Computed values

zinc nickel oxide (ZnNi4O5) (C2/m), at T = 600 K by r2SCAN+U => lattice thermal conductivity κ_L in the a direction 8.4 W/m·K, κ_L,b 10 W/m·K, c-axis lattice thermal conductivity 8.5 W/m·K
marcasite FeS2 (Pnnm), at T = 600 K by r2SCAN => lattice thermal conductivity κ_L in the a direction 22 W/m·K, κ_L,b 24 W/m·K, c-axis lattice thermal conductivity 34 W/m·K
P2Se (P21/m), at 600 K by r2SCAN+rVV10 => lattice thermal conductivity κ_L in the a direction 2.3 W/m·K, κ_L,b 9.4 W/m·K, c-axis lattice thermal conductivity 0.95 W/m·K
Sc2O2S (P-3m1), at T = 300 K by r2SCAN => phonon thermal conductivity (κ_ph) 15 W/m·K, lattice contribution to thermal conductivity in the isotopically pure limit 15 W/m·K, phonon thermal conductivity for a grain size of 100 nm 11 W/m·K, lattice component of thermal diffusivity 6.0 mm²/s, volumetric specific heat at constant volume 2.46 MJ/(m³ K), heat-capacity-weighted phonon–phonon linewidth in per cent of frequency 1.2
lanthanum gallium iridium oxide (LaGaIrO6) (P-31c), at T = 600 K by r2SCAN => lattice thermal conductivity κ_L in the a direction 2.1 W/m·K, κ_L,b 2.1 W/m·K, c-axis lattice thermal conductivity 1.8 W/m·K
Ca2TeSe (R-3m), at 300 K by r2SCAN+rVV10 => phonon thermal conductivity (κ_ph) 6.8 W/m·K, lattice contribution to thermal conductivity in the isotopically pure limit 7.2 W/m·K, phonon thermal conductivity for a grain size of 100 nm 4.3 W/m·K, lattice component of thermal diffusivity 4.9 mm²/s, volumetric specific heat at constant volume 1.38 MJ/(m³ K), heat-capacity-weighted phonon–phonon linewidth in per cent of frequency 1.2
Zr3O3N2 (Cmc2_1), at T = 300 K by r2SCAN => phonon thermal conductivity (κ_ph) 9.9 W/m·K, lattice contribution to thermal conductivity in the isotopically pure limit 10 W/m·K, phonon thermal conductivity for a grain size of 100 nm 5.9 W/m·K, lattice component of thermal diffusivity 4.6 mm²/s, volumetric specific heat at constant volume 2.18 MJ/(m³ K), heat-capacity-weighted phonon–phonon linewidth in per cent of frequency 1.9
GaSiAsSe (P3m1), at T = 600 K by r2SCAN+rVV10 => phonon thermal conductivity (κ_ph) 12 W/m·K, lattice contribution to thermal conductivity in the isotopically pure limit 12 W/m·K, phonon thermal conductivity for a grain size of 100 nm 6.6 W/m·K, lattice component of thermal diffusivity 6.9 mm²/s, volumetric specific heat at constant volume 1.69 MJ/(m³ K), heat-capacity-weighted phonon–phonon linewidth in per cent of frequency 1.3